{"formula": "gaseous SnF(OH)2", "case": "name: fluorodihydroxotin", "xc": "CCSD(T)//ωB97X-D3(BJ)", "remark": "not checked against measurements", "vertical IE [eV]": 9.57, "ionization energy (adiabatic) [eV]": 8.65, "electron affinity (vertical) [eV]": 2.65, "adiabatic electron affinity (EA_a) [eV]": 3.39, "vertical detachment energy (VDE) of the anion [eV]": 4.02}
{"formula": "reactant complex of the gas-phase ligand exchange Pt(CH3)3Cp + AlH3 → PtH(CH3)2Cp + AlH2(CH3)", "case": "spin-zero state", "xc": "ωB97X-D3(BJ)", "S − S(separated reactants) at 298 K and 1 bar [J/(mol K)]": -174.4, "Pt–Al bond length (additional bond between the reactants) [Å]": 2.81, "Mayer bond order of the extra platinum–aluminum bond connecting the two reactant fragments": 0.24, "C–Al bond length (additional bond between the reactants) [Å]": 2.12, "Mayer bond order of the extra carbon–aluminum bond connecting the two reactant fragments": 0.54, "Hirshfeld partial charge summed over the first reactant's atoms [e]": 0.18}
{"formula": "CH2CH(CH)O* → CH2CH(C)O* + H* on Rh(211)", "xc": "harmonic transition-state theory on optB88-vdW//rev-vdW-DF2", "remark": "the same calculation in rev-vdW-DF2 missed its lab check on barriers", "log10(k_f/s⁻¹) at 200 °C": 8.7, "log10(k_f/s⁻¹) at 300 °C": 9.5, "log10(k_f/s⁻¹) at 400 °C": 10.1, "common logarithm of the rate constant of the back reaction in s⁻¹ per site, at 300 °C and unit coverages": 4.8}
{"formula": "amorphous HfO2 on amorphous InGaZnO4", "case": "Zn atom (bonded to 3 O at 1.91 to 1.99 Å; 2.9 Å into the amorphous InGaZnO4 from the interface) in a stack", "xc": "r²SCAN ΔSCF on HSE06 geometries", "remark": "atoms' shifts narrowly missed their lab check; one small model of the interface", "Zn 2p chemical shift from the average binding energy in the bulk-like region of the amorphous InGaZnO4 [eV]": -0.08}
{"formula": "underdense amorphous InGaZnO4 of density 5.53 g/cm³", "case": "O atom (bonded to 1 In, 2 Ga and 1 Zn at 1.90 to 2.24 Å), no defects, quench #1", "xc": "r²SCAN with semicore states", "remark": "such values missed their lab check; a learned potential made the glass", "¹⁷O quadrupolar coupling constant C_Q [MHz]": 2.32}
{"formula": "clean Ru(0001)", "case": "reaction Ru(tmm)(CO)3 → C7H5O3Ru* + H* (by C-H scission; Ru(tmm)(CO)3 = tricarbonyl(trimethylenemethane)ruthenium) at a full inhibitor layer of trimethylamine (bound by NMe3 → C3H8N* + ½ H2; 3.2 per nm²), less one molecule per cell,, supercell area 1.57 nm², p_gas = 10 Pa", "xc": "transition-state theory on optB88-vdW//r²SCAN+rVV10", "remark": "not checked against measurements; from a constrained structure, not a true saddle; other bonds change too; the rate leaves out the wait in a deeper state, so may be far too fast; the top may be a constrained point on the way into the layer; with estimated vibrations", "log10 of the site-normalized net reaction rate in s⁻¹ at 150 °C, with competing channels neglected": 4.2, "log10 of the site-normalized net reaction rate in s⁻¹ at 250 °C, with competing channels neglected": 4.0, "log10 of the site-normalized net reaction rate in s⁻¹ at 350 °C, with competing channels neglected": 3.5}
{"formula": "an isolated pair of neutral Sn and Pt atoms", "case": "lowest electronic state found, relative to the separate atoms", "xc": "scalar-relativistic CCSD(T)", "remark": "not checked against measurements; lacks spin-orbit coupling, which matters here", "pair potential V(r) at r = 1.8 Å [eV]": 3.781, "pair potential V(r) at r = 2 Å [eV]": -2.127, "pair potential V(r) at r = 2.2 Å [eV]": -4.130}
{"formula": "the gas-phase dissociative ionization e⁻ + SeH(SiH3) → SeH + SiH3⁺ + 2 e⁻", "xc": "B2GP-PLYP-D3(BJ)//ωB97X-D3(BJ)", "remark": "not checked against measurements", "reaction threshold energy from thermochemistry at 0 K [eV]": 11.20}
{"formula": "wurtzite AlN", "sg": "#186", "case": "H_i–B_Al complex, charge -1, atom: B with 1 H at 1.22 Å and 3 N at 1.63 to 1.64 Å, part of the defect", "xc": "r²SCAN ΔSCF", "remark": "such values missed their lab check, which had only other elements", "B 1s core-level binding energy shift relative to substitutional B on the Al site in charge state 0 [eV]": -1.41, "initial-state contribution to the B 1s core-level shift relative to substitutional B on the Al site in charge state 0 [eV]": -1.37, "core-hole screening contribution to the B 1s binding-energy shift with respect to substitutional B_Al with charge 0 [eV]": -0.04}
{"formula": "F-43m GaAs host with carbon incorporated at 1.56% of the arsenic lattice positions (3.4×10²⁰ cm⁻³)", "case": "neutral dopants in a periodic supercell, undoped r2SCAN lattice parameters, without SOC", "xc": "LAK on r²SCAN geometries", "remark": "the same calculation in HSE06 missed its lab check", "increase in the optical gap ΔE_g,opt [eV]": 0.169, "hole effective mass from the plasma frequency [m₀]": 0.418, "unscreened plasma energy ħω_p [eV]": 1.06}
{"formula": "polar orthorhombic (Pca21) ZrO2 with La on 3.12% of the cation sites and Ta on 3.12% of the cation sites", "case": "stress-free, Zr30LaTaO64 SQS supercell, one configuration", "xc": "PBEsol", "remark": "not checked against measurements", "cell length a [Å]": 5.268, "b [Å]": 5.068, "unit-cell parameter c [Å]": 5.087}
{"formula": "clean Ge(001)-(2×1) capped with a single atomic layer of Si", "case": "reaction SiHCl3(g) → SiHCl2* + Cl* (dissociative adsorption; the two halves go to facing atoms of two dimer rows) at whichever two nearby dimer atoms give the lowest path (bare Si and bare Si), surface supercell of 2.56 nm²", "xc": "transition-state theory on r²SCAN+rVV10", "remark": "this method missed its lab check on barriers; a barrierless path may exist", "log rate (base 10, s⁻¹ per free site) with the gas at 1 Torr as the initial state, at 300 °C": 3.1, "log rate (base 10, s⁻¹ per free site) with the gas at 1 Torr as the initial state, at 400 °C": 2.8, "log rate (base 10, s⁻¹ per free site) with the gas at 1 Torr as the initial state, at 500 °C": 2.6, "log10 of the rate coefficient in s⁻¹ for crossing the barrier out of the adsorbed state at 300 °C": 10.6, "log10 of the rate coefficient in s⁻¹ for crossing the barrier out of the adsorbed state at 400 °C": 10.9, "log10 of the rate coefficient in s⁻¹ for crossing the barrier out of the adsorbed state at 500 °C": 11.0}
{"formula": "free-standing (011) slab of polar orthorhombic (Pca21) HfO2 with 7 cation layers", "case": "polar axis [001], no adsorbates", "xc": "HSE06 on r²SCAN+rVV10 geometries", "remark": "not checked against measurements; it may have no barrier to the lower form; only metastable; the k-mesh can miss a band edge", "E_vac − E_CBM(bulk) at the positive polar face [eV]": -0.14, "electron affinity from the bulk CBM at the negative polar surface [eV]": 2.05}
{"formula": "La4C2Br5", "sg": "#71", "case": "r2SCAN-optimized geometry with lattice parameters a < b < c", "xc": "r2SCAN", "remark": "without dispersion, so weakly bound layers or chains may lie too far apart", "specific Sharvin conductance, (001) plane [×10¹⁵ S/m²]": 0.0117, "specific Sharvin conductance, (100) plane [×10¹⁵ S/m²]": 0.194, "specific Sharvin conductance, (010) plane [×10¹⁵ S/m²]": 0.0536, "specific Sharvin conductance, (110) plane [×10¹⁵ S/m²]": 0.175, "specific Sharvin conductance, (101) plane [×10¹⁵ S/m²]": 0.190, "specific Sharvin conductance, (011) plane [×10¹⁵ S/m²]": 0.0490}
{"formula": "zinc blende GaN with Be on 8.33% of the cation sites and O on 8.33% of the anion sites", "case": "stress-free, one quasi-random Ga44Be4N44O4 cell", "xc": "r²SCAN+rVV10", "average effective coordination number of O": 3.7, "average length of bonds to O [Å]": 1.930}
{"formula": "H-Ge(110) surface with each top Ge atom singly terminated", "case": "etch step (*Ge)(*GeH)2GeH + H2O(g) → (*Ge)(*GeH)2Ge(OH) + H2(g) (H2O replacing H), in-plane cell area of 1.36 nm²", "xc": "r²SCAN+rVV10", "remark": "not checked against measurements", "binding energy of the reactant to the surface (negative if bound) [eV]": -0.15, "energy of reaction for infinitely separated reactants and products [eV]": -0.05, "relative energy of the adsorbed product state (separated reactants = 0) [eV]": -0.10, "desorption energy of the gas-phase product [eV]": 0.05}
{"formula": "CaZn5", "sg": "#191", "case": "r2SCAN-relaxed structure", "xc": "LAK + Boltzmann transport with a constant relaxation time", "remark": "the same calculation in r2SCAN missed its lab check on Hall coefficients for a constant mean free path", "ordinary Hall effect (OHE) coefficient in a weak a-axis magnetic field at 295 K (negative for electrons) [×10⁻¹⁰ m³/C]": 0.807, "normal Hall coefficient at 295 K in a weak magnetic field parallel to c (negative for n-type conduction) [×10⁻¹⁰ m³/C]": 1.28, "directionally averaged low-field Hall coefficient R_0 at T = 295 K [×10⁻¹⁰ m³/C]": 0.964}
{"formula": "reaction TaI5(g) + 9/2 SiH3N(CH3)2(g) → TaSi2(s) + 9/2 CH3NCH2(g) + 5/2 SiI2(g) + 9 H2(g)", "xc": "RPBE//rev-vdW-DF2", "remark": "this method missed its lab check, putting depositions too far uphill", "ΔE_el for the reaction [eV]": 7.08, "ΔG at 200 °C with each gas at 1 bar [eV]": -0.58, "ΔG at 300 °C with each gas at 1 bar [eV]": -1.92, "ΔG at 400 °C with each gas at 1 bar [eV]": -3.29}
{"formula": "bulk Ge (Fd-3m) containing Ga_Ge defects at a site fraction of 1.85% (8.1×10²⁰ cm⁻³)", "case": "regularly spaced neutral dopants, constrained to the pristine r2SCAN cell, no SO coupling, CBM assigned to the L point", "xc": "HSE06 on r²SCAN geometries", "remark": "this method missed its lab check", "increase in the optical gap ΔE_g,opt (undoped host, rigid bands, equal hole density) [eV]": 0.669, "rigid-band optical mass of the undoped host at the same hole density [m₀]": 0.296, "unscreened Drude plasma frequency of the pure host with equivalent rigid-band hole doping [eV]": 1.94}
{"formula": "AuCu3-type MgPd3", "case": "Fuchs–Sondheimer p = 0, no grain-boundary scattering, averaged over orientations", "xc": "r²SCAN + a Boltzmann size-effect model", "remark": "not checked against measurements; its bulk resistivity comes from a calculation that missed its lab check", "295 K resistivity of a square nanowire, 5 nm × 5 nm cross-section [μΩ-cm]": 27.5, "295 K resistivity of a square nanowire, 10 nm × 10 nm cross-section [μΩ-cm]": 18.3, "295 K resistivity of a square nanowire, 20 nm × 20 nm cross-section [μΩ-cm]": 13.4, "295 K resistivity of a square nanowire, 50 nm × 50 nm cross-section [μΩ-cm]": 10.3}
{"formula": "RuO4/InP(110), clean surface", "case": "undissociated, 0.68 molecules/nm²", "xc": "r²SCAN+rVV10", "remark": "partly dissociated, with a bond stretched by over 18%; at best metastable, as a reacted form is lower in r2SCAN+rVV10", "Bader charge on the adsorbate (net, positive for electron loss) [e]": -2.94, "vacuum level shift upon adsorption [eV]": 0.41}
{"formula": "Cu at the Σ3(111)[1-10] coherent twin boundary in fcc Ir", "case": "number of solute atoms per unit GB area = 1.3 nm⁻²", "xc": "RPBE", "remark": "the same calculation in r2SCAN missed its lab check", "segregation energy at the most favorable segregation site, referenced to the lowest-energy bulk Ir site (negative means segregation is favorable) [eV]": -0.20}
{"formula": "a-In–Ga–Zn–O with cation ratio In:Ga:Zn = 4:2:3", "case": "Zn atom (with a share of the trapped electrons; neighbours O at 1.86, 2.00 and 2.21 Å; nearest metal In at 2.60 Å; 1.64 Å from the defect) at an O vacancy holding one H (charge -1; as H on metal; the missing O was bonded to 1 In, 1 Ga and 2 Zn; nearest metals Zn at 1.6 Å, In at 2.0 Å, In at 2.2 Å, Zn at 2.3 Å and Ga at 3.0 Å)", "xc": "r2SCAN", "remark": "a learned potential made the glass; it may ionize in a larger cell; metals trap two of the electrons, and in HSE06 such forms are almost never as stable as charge +1", "change in s-orbital occupation in the atomic sphere relative to the same atom in the defect-free structure": 0.07}
{"formula": "the aqueous cleavage of the Si-Si bond of SiHF-Si on an edge of a ten-atom cage cut from silicon and capped with H, as on a (100) face (a cluster model of silicon) by F⁻", "case": "3 further explicit waters, etchant at 1 mol/L, associative path", "xc": "ωB97M-V/C-PCM//B3LYP-D4", "remark": "this method missed its lab check", "Gibbs free energy of the reactant complex relative to the separated reactants at 25 °C [kJ/mol]": 42.8, "free energy of intermediate 1 (adduct) at 25 °C with respect to the separated reactants [kJ/mol]": -2.4, "ΔG of the second intermediate vs. separated reactants (bond broken, new group bound to the center, 25 °C) [kJ/mol]": 33.2, "Gibbs energy ΔG of transition state 3 (silicon–oxygen bond formation) at 25 °C with respect to the reactants at infinite separation [kJ/mol]": 35.1, "Gibbs free energy change ΔG from the free reactants to the 3rd intermediate (bond broken, central atom bearing a new group) at 25 °C [kJ/mol]": 30.6, "ΔG‡ of TS4 (H transfer) measured from the separated reactants at 25 °C [kJ/mol]": 38.0}
{"formula": "HfO2 with an interfacial layer of SiO2 on Si0.75Ge0.25(001) strained to match silicon", "case": "added P atom (bonded to 1 O at 1.66 Å, 1 Si at 2.29 Å and 1 Ge at 2.33 Å; 0.5 Å into the Si0.75Ge0.25 from the Si0.75Ge0.25/SiO2 interface at the channel's upper face) at a Si dangling bond (backed by one Ge, one O and one Si) with P in place of the Si (charge 0; 0.5 Å into the Si0.75Ge0.25 from the Si0.75Ge0.25/SiO2 interface at the channel's upper face) in a stack", "xc": "HSE06 ΔSCF", "remark": "atoms' shifts narrowly missed their lab check; one small model of the interface; the alloy is an ordered stand-in", "P 2p3/2 CEBE relative to E_v of Si0.75Ge0.25, calibrated using a single measured line [eV]": 129.74}
{"formula": "an isolated pair of neutral Ne and Mn atoms", "case": "lowest electronic state found, head-on collision, by centre-of-mass energy", "xc": "scalar-relativistic CCSD(T)", "remark": "not checked against measurements", "minimum interatomic separation R_min in a collision at 1 eV [Å]": 2.018, "minimum interatomic separation R_min in a collision at 3 eV [Å]": 1.659, "minimum interatomic separation R_min in a collision at 10 eV [Å]": 1.361, "minimum interatomic separation R_min in a collision at 30 eV [Å]": 1.106, "minimum interatomic separation R_min in a collision at 100 eV [Å]": 0.821, "minimum interatomic separation R_min in a collision at 300 eV [Å]": 0.588}
{"formula": "gas-phase reaction HfCl4 + SiH(OSiH3)3 → Hf(Si(OSiH3)3)Cl3 + HCl", "case": "second reactant: a molecular model of a hydride; surface modeled: silica", "xc": "collision-limit rate theory on PBE0-D3(BJ)//ωB97X-D3(BJ)", "remark": "not checked against measurements; no saddle was found, and the real rate may be far lower; the new group bends back onto the metal, which a surface may not allow; one step's saddle wasn't found in DFT", "log10 of an upper bound on the high-pressure-limit rate coefficient in cm³ molecule⁻¹ s⁻¹ at 100 °C": -39.2, "log10 of an upper bound on the high-pressure-limit rate coefficient in cm³ molecule⁻¹ s⁻¹ at 200 °C": -33.1, "log10 of an upper bound on the high-pressure-limit rate coefficient in cm³ molecule⁻¹ s⁻¹ at 300 °C": -29.1, "log10 of an upper bound on the high-pressure-limit rate coefficient in cm³ molecule⁻¹ s⁻¹ at 400 °C": -26.3}
{"formula": "amorphous phase of ZrO2", "case": "one Ne atom, at the bottleneck of one simulation cell, within a ring of 4 Zr and 4 O, centered 0.75 Å from the nearest atom of the unperturbed glass, shortest contact Ne···O 2.28 Å", "xc": "PBE0-D3(BJ) on r²SCAN+rVV10 geometries", "remark": "not checked against measurements; a learned potential made the glass; bonds of the glass change", "percolation barrier for permeation through the glass, measured from the free gas [eV]": 3.03, "activation energy for diffusion, from the most stable site to the top of the easiest path through the glass [eV]": 2.54}
{"formula": "isolated neutral As–Os atom pair", "case": "b = 0 trajectory on the lowest electronic state found, as a function of relative translational energy", "xc": "scalar-relativistic ωB97M-V", "remark": "not checked against measurements", "minimum interatomic separation R_min in a collision at 1000 eV [Å]": 0.673, "minimum interatomic separation R_min in a collision at 3000 eV [Å]": 0.4986}
{"formula": "(101) face of low cristobalite (SiO2) bearing 4.9 F atoms per nm²", "case": "etch step (*O)3SiF + CF2(g) → (*O)2SiF-CF2-*O (CF2 inserting into the Si-O back bond), in-plane cell area of 1.63 nm²", "xc": "rev-vdW-DF2//r²SCAN+rVV10", "remark": "not checked against measurements", "binding energy of the reactant to the surface (negative if bound) [eV]": -0.20, "product energy relative to the separated reactants [eV]": -0.65}
{"formula": "fluorinated α-Al2O3 (0001) surface with an F coverage of 10.2 nm⁻²", "case": "reaction AlH* + F* + H2(g) → AlH2* + HF(g) at a top Al atom (originally bonded to 3 F and 3 O), on a reconstructed surface, cell area 1.37 nm²", "xc": "rev-vdW-DF2//r²SCAN+rVV10", "remark": "not checked against measurements; a state may be metastable; the starting site has a lower form; the surface has many rebuilt forms, and lower ones may exist", "ΔE of ligand uptake [eV]": 2.50}
{"formula": "gadolinium-doped zinc blende Al0.83Sc0.17N, 16.7 at.% on the cation sublattice", "case": "stress-free, Al32Sc8Gd8N48 SQS supercell, one configuration", "xc": "r2SCAN", "remark": "not checked against measurements", "cell length a [Å]": 4.611}